Calculated properties

Crystal & Space group & System & Functional & Adsorption energy of H by the try's functional [eV] \\
\hline
PtTe2 & P-3m1 & (0001) surface & r2SCAN+rVV10 & 0.54 \\